Computed values

* Fe2Co3Pt3 (P-4m2, No. 115), uniaxial strain ∥ [001]: +1.2%: PBEsol magnetic moment per atom 1.51 μ_B/atom
* titanium orthosilicate (Cmmm, No. 65), biaxially strained by -0.8% in the (010) plane: rigid-ion Morse (force field) lowest optical phonon frequency at Γ (imaginary shown as negative) 92.46 1/cm
* PtCoGeSi (Pm): PBEsol formation energy -0.56 eV/atom
* Ruddlesden–Popper Li2SrNb2O7 (Cmcm, No. 63), biaxially strained by +1.5% in the (001) plane: PBE calculated VBM–CBM gap 1.80 eV
* CuCdZn2O4 (Amm2, No. 38): PBE magnetic moment per atom 0.11 μ_B/atom
* hexagonal close-packed palladium: PBEsol (remark: doubtful: the average over energy may be far from the value at the Fermi level itself, and can even change the other way) D(E) averaged from about 0.2 eV below to about 0.2 eV above E_F 2.414 states/eV per atom
* Sn2ZnO3 (Immm, No. 71): PBEsol D(E) averaged from about 0.2 eV below to about 0.2 eV above E_F 0.132 states/eV per atom
* HfGe4SiN8 (R3m): PBE hole conductivity effective mass (directional harmonic mean) 0.817 mₑ